Calculated properties

Calculations on the CH<sub>3</sub>C(CH)C(CH<sub>2</sub>)CH<sub>2</sub> + O → CH<sub>3</sub>C(C)C(CH<sub>2</sub>)CH<sub>2</sub> + OH reaction with all species adsorbed on Ru(10-15) with r2SCAN+rVV10//rev-vdW-DF2 (remark: the same calculation in rev-vdW-DF2 missed its lab check) yield an activation barrier from the separately adsorbed reactants of 1.09 eV. Calculations on the reaction RhCl(CO)2* + BH2* → Rh(CO)2* + BH2Cl* on Rh(211) with r2SCAN+rVV10//rev-vdW-DF2 (remark: the same calculation in rev-vdW-DF2 missed its lab check; the slab's lower magnetic state isn't used) yield an activation barrier from the separately adsorbed reactants of 0.99 eV. Calculations on the CH<sub>2</sub>CHC + O → CHCHC + OH reaction with all species adsorbed on Ir(111) with r2SCAN+rVV10//rev-vdW-DF2 (remark: the same calculation in rev-vdW-DF2 missed its lab check) yield an activation barrier from the separately adsorbed reactants of 1.47 eV. Calculations on the reaction CH2C(O)CHC(CH2)O* + O* → CH2C(O)CHC(CH)O* + OH* on Mo(321) with RPBE//rev-vdW-DF2 yield an activation barrier from the separately adsorbed reactants of 1.36 eV.